Y5Ru4Ga in P4/mmm, tetragonal, neutral Y vacancy (VY) (14-fold site), supercell of 40 atoms; r2SCAN meta-GGA; largest shift of a host atom: 2.936 Å
ordered Hf0.5Ti0.5N in I41/amd, tetragonal; DFT-LDA; volume: 10.3 Å³ per atom
Y4ZnAl in P4/mmm, (110) surface, 9.9 Å film; r2SCAN meta-GGA; mean distance to the nearest neighbour: 3.069 Å; distance between the film's outermost nuclei: 7.827 Å; shortest distance between two atoms: 3.039 Å
La3Rh2 in R-3, rhombohedral, Hf on the La site (HfLa) (4-fold site), substitution level 1/18; SevenNet-l3i5 (machine-learned potential); substitution energy: 0.48 eV
Ca2ZnSi2O7 in P-421m, Bi substituting for Zn, 1 in 4; HSE06 hybrid DFT; computed widest gap near the Fermi level: 3.200 eV; computed gap between filled and empty levels: 1.810 eV; net spin moment of the cell: 1 μB; largest spin moment on one atom: 0.370 μB
Ta2V3Re6Si in Amm2; r2SCAN meta-GGA; mean distance from Ta to its 8 nearest neighbours: 2.674 Å
LiCaSn in P-6m2, hexagonal; DFT (PBEsol); density of states within about 0.2 eV of the Fermi level: 0.390 states/eV per atom
(110)-oriented Ti2TaGe surface in P4/mmm, tetragonal, d_slab = 9.4 Å; PET-MAD-S 1.6 (machine-learned potential); surface energy: 2.00 J/m²
MgSiPAs in I212121; HSE06 hybrid DFT; hole mass (harmonic mean over directions): 0.308 m_e
Al3AsSb2 in I-4m2, (100) surface, 6.4 Å film; HISS; computed band gap: 0.71 eV
HfZrVS6 in P312, trigonal, 2D slab, 1-layer; HSE06+D3(BJ); largest spin moment on one atom: 1.063 μB
Mg2WPd9 in P4/mmm, Zn substituting for Mg, 1 in 8; DFT (PBEsol); density of states within about 0.4 eV of the Fermi level: 0.678 states/eV per atom
WRh2Co, (100) film, about 8 Å thick ({0001} on the underlying hexagonal axes), with Cu for the outermost Co; HSE06 hybrid DFT (remark: doubtful: a missing or small moment may come from starting with too little spin, or none); density of states within about 0.2 eV of the Fermi level: 0.403 states/eV per atom
CaLaCo4Ge4 in P4/mmm, tetragonal; HSE06 hybrid DFT (remark: doubtful: it includes the strain energy of another functional's geometry); formation energy: -0.33 eV per atom
TaMoSe3Te in Pmm2, orthorhombic, neutral Mo vacancy (VMo) (next to 4 Se and 2 Te), supercell of 24 atoms; r²SCAN+rVV10 (remark: doubtful: the cells may differ in a second way, such as a distortion that only some of them made, so their differences needn't come from the stated change); mean outward shift of the defect site's first shell of neighbours: 0.122 Å; largest shift of a host atom: 0.674 Å
AgCNTe in Pnnm, orthorhombic; r2SCAN meta-GGA; density: 4.215 g/cm³; mean distance to the nearest neighbour: 1.649 Å; lattice constant a: 7.673 Å; lattice constant b: 11.53 Å; lattice constant c: 4.658 Å; mean distance from Te to its nearest neighbour: 2.035 Å
NbCoAl in I4mm, tetragonal, W on the Nb site (WNb), substitution level 1/9; r2SCAN meta-GGA; substitution energy: 0.57 eV
GeSi13 in Cm; PET-OMat-S (machine-learned potential); shear modulus (Hill average): 59.36 GPa; Young's modulus (Hill average): 144.4 GPa; Poisson's ratio (Hill average): 0.217; Vickers hardness (empirical estimate): 8.964 GPa
MnFe9CoPt in P4mm, tetragonal, Al on the Fe site (AlFe) (site 2 of 6), substitution level 1/18; r2SCAN meta-GGA; density of states within about 0.4 eV of the Fermi level: 0.564 states/eV per atom; spin polarisation near the Fermi level: -46.67 %; largest spin moment on one atom: 3.374 μB
(110)-oriented TaMn2Si surface in Fm-3m, cubic, d_slab = 6.2 Å; HSE06 hybrid DFT; computed band gap: 0.00 eV
FeAl2B2 in P4/mbm, tetragonal, Ge on the Al site (GeAl), substitution level 1/16; rMS-RPBEl; density of states within about 0.4 eV of the Fermi level: 0.305 states/eV per atom; spin polarisation near the Fermi level: 11.07 %; net spin moment of the cell: 2.779 μB; largest spin moment on one atom: 0.465 μB
CaGa4O7 in C2/c, monoclinic, B on the Ga site (BGa) (site 2 of 2), substitution level 1/16; HSE06 hybrid DFT; computed widest gap near the Fermi level: 4.506 eV; computed gap between filled and empty levels: 4.506 eV
NbS in P3m1, trigonal, Bi on the Nb site (BiNb), substitution level 1/18; r²SCAN+SOC (remark: doubtful: it includes the strain energy of another functional's geometry); substitution energy: 4.84 eV
ScHf2NiCu2Al3 in Amm2, (010) surface, 5.6 Å film; r²SCAN+rVV10; density of states within about 0.2 eV of the Fermi level: 0.855 states/eV per atom